Simulation summary

formula; symmetry; method; result
Al2FeIr2MgTi2; P-4m2, #115; r2SCAN + SOC; "orbital moments (spins along c, Fe) 0.065 μB; orbital moments (spins along a, Fe) 0.061 μB"
BiO6SbZn2; R3, #146; r2SCAN meta-GGA; "rms displacement at 298 K (Bi, c) 0.080 Å; rms displacement at 298 K (Bi, perpendicular to c) 0.085 Å; rms displacement at 298 K (Zn, c) 0.140 Å; rms displacement at 298 K (Zn, perpendicular to c) 0.078 Å; rms displacement at 298 K (Sb, c) 0.083 Å; rms displacement at 298 K (Sb, perpendicular to c) 0.059 Å"
Au4Ba2Ge3Sb; P-4m2, #115; r2SCAN meta-GGA; universal anisotropy index 0.35
Ga4Ir4Sr3; I-43m, #217; r2SCAN meta-GGA; "field gradient Vzz (Ir) -16.1 ×10²¹ V/m²; field gradient's asymmetry (Ir) 0.00"